First-principles data

## Zr (Fm-3m)
DFT-PBEsol results
electron-phonon coupling constant λ: 1.300
electrons' mean free path at 300 K: 1.959 nm
lab value: Zr (hcp, P63/mmc): electron–phonon coupling constant = 0.41 (by McMillan's formula, Coulomb pseudopotential taken as 0.13)

## NbWMo₂ (Fm-3m)
DFT-PBEsol results
remark: doubtful
electron-phonon coupling constant λ: 0.290

## ZrW2 (Fd-3m)
DFT (r2SCAN) results
electron-phonon coupling constant λ: 0.207
electrons' mean free path at 300 K: 15.85 nm

## CsCl-type TaMo
DFT (r2SCAN) results
electron-phonon coupling constant λ: 0.272
electrons' mean free path at 300 K: 15.61 nm

## LaB₆ (Pm-3m), under 2.5 GPa pressure
DFT (r2SCAN) results
electron-phonon coupling constant λ: 0.218
electrons' mean free path at 300 K: 25.48 nm
lab value: LaB6 (Pm-3m) at ambient pressure: electron–phonon coupling constant = 0.33 (by McMillan's formula, from superconducting transition temperature)

## hcp Y (P6₃/mmc), under biaxial strain of +0.75% in the (11-20) plane
DFT-PBEsol results
electron-phonon coupling constant λ: 0.672
electrons' mean free path at 300 K: 2.109 nm
lab value: unstrained Y (α, P63/mmc): electron–phonon coupling constant = 0.3

## ZrMo₂ Laves phase, under 2.5 GPa pressure
DFT-PBEsol results
electron-phonon coupling constant λ: 0.293
electrons' mean free path at 300 K: 9.580 nm

## rock salt YSe (Fm-3m)
DFT (r2SCAN) results
electron-phonon coupling constant λ: 1.073
electrons' mean free path at 300 K: 2.556 nm